compound & case & method & remark & result \\
\hline
subsurface interstitial F under the Ni/Si-terminated NiSi(010) surface & axes b < a < c, the most weakly bound atom of an adsorbed layer of 10.4 F atoms/nm² (6 per cell), with the others left on the surface, most stable site 2.15 to 4.3 Å deep & rev-vdW-DF2 & a whole plane shifted sideways, so it may depend on the slab's size; metastable, as a structure with a displaced host atom lies lower & signed vertical distance of F above the clean slab's top atoms -2.32 Å; closest fluorine–silicon contact distance 1.68 Å; closest fluorine–nickel contact distance 2.10 Å; distance d_F–F to the nearest neighbouring F of the overlayer 4.25 Å; Bader charge of the fluorine atom -0.91 e \\
TS geometry for migration of atomic fluorine into Cu(100) & the most weakly bound atom of an adsorbed layer of 10.2 F atoms/nm² (6 per cell), with the others left on the surface, between its most stable site on the surface and that 2.15 to 4.3 Å deep & rev-vdW-DF2 & the saddle leads to a state with another adatom moved & signed vertical distance of F above the clean slab's top atoms -2.42 Å; closest fluorine–copper contact distance 1.98 Å; distance d_F–F to the nearest neighbouring F of the overlayer 4.24 Å; Bader charge of the fluorine atom -0.75 e \\
transition state of fluorine in-diffusion at the Si–Ti-terminated TiSi(210) surface & axes b < c < a, the most weakly bound atom of an adsorbed layer of 5.1 F atoms/nm² (5 per cell), with the others left on the surface, between its most stable site up to 2.15 Å deep and that 2.15 to 4.3 Å deep & rev-vdW-DF2 & - & signed vertical distance of F above the clean slab's top atoms -2.15 Å; closest fluorine–titanium contact distance 1.97 Å; closest fluorine–silicon contact distance 2.16 Å; distance d_F–F to the nearest neighbouring F of the overlayer 5.02 Å; Bader charge of the fluorine atom -0.89 e \\
transition state for diffusion of F into the Si-terminated hexagonal MoSi2(10-11) surface & 5.6 F nm⁻² adsorbed layer with 4 atoms per cell, most weakly bound atom, between its lowest-energy site at depth 0 to 2.15 Å and that at depth 2.15 to 4.3 Å, other atoms of the layer left on the surface & rev-vdW-DF2 & the saddle leads to a state with a displaced host atom & signed vertical distance of F above the clean slab's top atoms -3.31 Å; closest fluorine–silicon contact distance 1.77 Å; closest fluorine–molybdenum contact distance 2.08 Å; distance d_F–F to the nearest neighbouring F of the overlayer 4.95 Å; Bader charge of the fluorine atom -0.95 e \\
atomic F on the Al-terminated γ-TiAl(110) surface & indices of the four-atom cell, the most weakly bound atom of an adsorbed layer of 4.4 F atoms/nm² (3 per cell), with the others left on the surface, most stable site & rev-vdW-DF2 & - & signed vertical distance of F above the clean slab's top atoms 1.46 Å; closest fluorine–aluminum contact distance 1.84 Å; distance d_F–F to the nearest neighbouring F of the overlayer 2.54 Å; Bader charge of the fluorine atom -0.95 e \\
F at a subsurface interstitial site of Si-terminated PtSi(011) & axis order b < a < c, 1.3 nm⁻² of F, most stable site (depth 2.37–4.73 Å) & rev-vdW-DF2 & - & signed vertical distance of F above the clean slab's top atoms -5.15 Å; closest fluorine–silicon contact distance 1.64 Å; Bader charge of the fluorine atom -0.89 e \\